Calculated properties

r2SCAN, from the Fermi surface gives Ni6GeSb [P-6m2] a mean plasma frequency of 4.53 eV.
r²SCAN predicts that CaCu6Ge2 [C2/m] has a volume of 15.6 Å³/atom.
r2SCAN+rVV10 predicts that Cd2Sn2Bi3P [C2] (remark: without scattering by electrons; metallic, and in good metals electrons carry most of the heat; the lattice part leaves out scattering by electrons, so may be too high) has a lattice thermal conductivity along a at 300 K by the Boltzmann equation in r2SCAN of 0.89 W/(m K), a lattice thermal conductivity along b at 300 K by the Boltzmann equation in r2SCAN of 1.00 W/(m K), a lattice thermal conductivity along c at 300 K by the Boltzmann equation in r2SCAN of 0.99 W/(m K), a mean lattice thermal conductivity with one isotope of each element at 300 K by the Boltzmann equation in r2SCAN of 0.95 W/(m K) and a lattice thermal conductivity in its best direction at 300 K by the Boltzmann equation in r2SCAN of 1.00 W/(m K).
HSE06+D3 predicts that Bi2Si3O9 [P63/m] has a calculated band gap of 5.14 eV.
r²SCAN predicts that B2 HfCo [Pm-3m] has a bulk modulus of 151 GPa.
r²SCAN gives a (170)-oriented surface of YAgIn2 [Cmcm] a work function of 4.01 eV.
r²SCAN gives ZrPt6Ga [P4/mmm] a formation energy of -0.81 eV/atom.
HSE06+D3 predicts that BiSb3Se6 [R3m] has a magnetic moment of 0.00 μB/atom.
r²SCAN gives LiPtAl2 [Fm-3m] a depth of absorption at 30.4 nm by TDDFT of 21.7 nm, a depth of absorption at 58.4 nm by TDDFT of 22.3 nm, a reflectance at 30.4 nm by TDDFT of 0.60 % and a reflectance at 58.4 nm by TDDFT of 7.1 %.
r2SCAN+rVV10 predicts that the (010) surface of wurtzite-stannite Cu2ZnGeS4 [Pmn21] has an ionization potential of 5.07 eV.
r²SCAN gives a (111)-oriented surface of YCuSb2 [P4/nmm] a surface energy of 0.78 J/m2.
r²SCAN predicts that ScNiH4 [Cmc21] has a shear modulus of 58 GPa and a Young's modulus of 150 GPa.
HSE predicts that Y2O2Te [I4/mmm] has a calculated least direct gap of 3.03 eV and a calculated band gap with spin-orbit coupling of 1.63 eV.
r²SCAN predicts that Fe2Ge3 [R-3c] has a density of 7.04 g/cm³, an energy above competing phases of 243 meV/atom, a cohesive energy of 3.99 eV/atom and a states at Fermi level of 0.70 per eV per atom.
r2SCAN+U gives Ba2La4CuPtO10 [Cmmm] a calculated least direct gap of 1.74 eV and a calculated band gap with spin-orbit coupling of 1.59 eV.
r²SCAN predicts that Mg3In2S6 [C2/m] has a shear modulus of 42 GPa and a Young's modulus of 103 GPa.